Simulation summary

compound, space group, case, theory, result
Hf-Pt-Ni compound HfPt₂Ni, "P4/mmm, #123", -, optB88-vdW, average DOS within approximately ±0.2 eV of the Fermi level 0.253 states/eV per atom; average electron speed at the Fermi level 2.828 10⁵ m/s
Li-Hf-Pd-Ga compound LiHfPdGa, "F4̄3m, #216", in the LiTiPdGa lattice, HSE, calculated Eg 1.3 eV